First-principles data

Calculations on a gallium substitutional on tin (site 2 of 4) in Sn4Si3Ge5 in Cm, No. 8 (12.5% Ga) with r²SCAN yield a density of states within about 0.4 eV of the Fermi level of 0.122 states/eV per atom. Calculations on a cadmium substitutional on aluminum in LiMoOsAl in F-43m, No. 216 (1 in 8) with v2-sregTM yield a density of states within about 0.4 eV of the Fermi level of 0.326 states/eV per atom. Calculations on a bismuth substitutional on gallium in Ta2GaC MAX phase (1 in 8) with r²SCAN yield a density of states within about 0.4 eV of the Fermi level of 0.379 states/eV per atom. With r²SCAN, we obtain for SrAgO2 in P4/mmm a density of states within about 0.4 eV of the Fermi level of 0.145 states/eV per atom. With r²SCAN, we obtain for a hafnium substitutional on scandium in Sc2Pd4ZnIn in R-3m, No. 166 (1 in 8) a density of states within about 0.4 eV of the Fermi level of 0.503 states/eV per atom. Calculations on CaAgAl6 in P4/mmm, No. 123 with r²SCAN yield a density of states within about 0.4 eV of the Fermi level of 0.224 states/eV per atom. Calculations on an iron substitutional on molybdenum in ZrWMo2S8 in P-6m2, No. 187 (1 in 6) with HSE yield a density of states within about 0.4 eV of the Fermi level of 0.131 states/eV per atom, a spin polarisation near the Fermi level of 17.52 %, a net spin moment of the cell of 1.987 μB and a largest spin moment on one atom of 2.398 μB. Calculations on HfLi2Au2Hg in Cm with HISS yield a density of states within about 0.4 eV of the Fermi level of 0.276 states/eV per atom. Calculations on K2TiFeO6 in P4mm, No. 99 with r²SCAN (remark: doubtful) yield a density of states within about 0.4 eV of the Fermi level of 0.130 states/eV per atom and a spin polarisation near the Fermi level of 22.87 %. Calculations on HfCrAl4 in Pmma, No. 51 with HISS yield a density of states within about 0.4 eV of the Fermi level of 0.377 states/eV per atom, a spin polarisation near the Fermi level of -1.29 % and a largest spin moment on one atom of 3.498 μB. With rev-vdW-DF2, we obtain for TaW2MoP4 in P-6m2, No. 187 a density of states within about 0.4 eV of the Fermi level of 0.404 states/eV per atom. With GGA-PBEsol, we obtain for a sulfur substitutional on tellurium (site 2 of 3) in a sheet of Ta2Te3 (1 in 18) a density of states within about 0.4 eV of the Fermi level of 0.463 states/eV per atom. Calculations on a neutral S vacancy (site 3 of 3) in NbW2S3Se3 in P3m1 (36-atom cell) with HSE (remark: doubtful: the cells may differ in a second way, such as a distortion that only some of them made, so their differences needn't come from the stated change) yield a density of states within about 0.4 eV of the Fermi level of 0.208 states/eV per atom. With mBEEF, we obtain for palladium monotelluride (PdTe) in R-3m, No. 166 a density of states within about 0.4 eV of the Fermi level of 0.484 states/eV per atom. With rSCAN, we obtain for a neutral zirconium vacancy (site 3 of 4) in ScZr9In2 in P4/mmm, No. 123 (24-atom cell) a density of states within about 0.4 eV of the Fermi level of 1.054 states/eV per atom. Calculations on neutral tin on the silver site (site 4 of 7) in Ag14SnGe in Amm2, No. 38 (32-atom cell) with HSE yield a density of states within about 0.4 eV of the Fermi level of 0.251 states/eV per atom. Calculations on an iron substitutional on cobalt in CoSi4 in P3_121, No. 152 (1 in 6) with r²SCAN yield a density of states within about 0.4 eV of the Fermi level of 0.207 states/eV per atom. Calculations on In substituting for Al in YCuAl in P31m (1 in 9) with TM yield a density of states within about 0.4 eV of the Fermi level of 0.579 states/eV per atom. With HSE12s, we obtain for a neutral barium vacancy in BaCuAs in P6_3/mmc, No. 194 (24-atom cell) (remark: doubtful) a density of states within about 0.4 eV of the Fermi level of 0.283 states/eV per atom. Calculations on Ru2RhCo3Al6 in Pm, No. 6 with GGA-PBEsol yield a density of states within about 0.4 eV of the Fermi level of 0.463 states/eV per atom. With GGA-PBEsol, we obtain for Ga substituting for Si (site 2 of 2) in Ti10Ge3Si3 in Amm2 (1 in 6) a density of states within about 0.4 eV of the Fermi level of 0.711 states/eV per atom. With HSE12+SOC, we obtain for a neutral Sc-on-Mo antisite in ScMoB2 in Amm2 (28-atom cell) a density of states within about 0.4 eV of the Fermi level of 0.217 states/eV per atom. With HSE, we obtain for HfTi2C2N in P3m1 a density of states within about 0.4 eV of the Fermi level of 0.160 states/eV per atom. Calculations on NbMoSi in P-62m, No. 189 with GGA-PBEsol yield a density of states within about 0.4 eV of the Fermi level of 0.423 states/eV per atom. With optPBE-vdW, we obtain for a neutral germanium vacancy (next to 5 Ge, 4 Hf and 1 Ta) in Hf2TaGe6 in C222, No. 21 (36-atom cell) a density of states within about 0.4 eV of the Fermi level of 0.392 states/eV per atom. With GGA-PBEsol, we obtain for an aluminum substitutional on cobalt (next to 8 Co and 4 Ti) in Ti2RhCo5 in I4/mmm, No. 139 (1 in 20) a density of states within about 0.4 eV of the Fermi level of 1.245 states/eV per atom, a spin polarisation near the Fermi level of -9.35 % and a largest spin moment on one atom of 0.400 μB. With DFT-LDA, we obtain for Sc5Sn3 in P6_3/mcm, No. 193 a density of states within about 0.4 eV of the Fermi level of 0.819 states/eV per atom. With r2SCAN+SOC, we obtain for Si substituting for Ga (4-fold site) in Y2AgCu4Ga3 in C222 (1 in 9) a density of states within about 0.4 eV of the Fermi level of 0.487 states/eV per atom. Calculations on a cadmium substitutional on gallium in MoMnGaC in P-3m1, No. 164 (1 in 8) with GGA-PBEsol yield a density of states within about 0.4 eV of the Fermi level of 0.514 states/eV per atom, a spin polarisation near the Fermi level of -17.74 %, a net spin moment of the cell of 17.57 μB and a largest spin moment on one atom of 2.156 μB. With rVV10, we obtain for Sn4S5Te3 in Pm, No. 6 a density of states within about 0.4 eV of the Fermi level of 0.285 states/eV per atom. With MS-B86bl, we obtain for a cadmium substitutional on aluminum in Sc2AlSi2 in P4/mbm, No. 127 (1 in 6) a density of states within about 0.4 eV of the Fermi level of 0.337 states/eV per atom. Calculations on neutral copper on the niobium site in NbPdCu4 in F-43m, No. 216 (24-atom cell) with r²SCAN yield a density of states within about 0.4 eV of the Fermi level of 0.471 states/eV per atom.